1. vacuum-separated HfO2 (001) slab containing 6 cation layers and constructed from the monoclinic structure (space group P21/c), with 2 adsorbed NH3 per face in a 26 Å² surface unit cell: r²SCAN+rVV10 (remark: not checked against measurements) surface stress f along the 5.09 Å cell axis (f > 0 for tension) -0.89 N/m, tension-positive surface stress at right angles to the cell's 5.09 Å side -1.04 N/m, shear surface stress along the 5.09 Å cell edge (absolute value) 0.23 N/m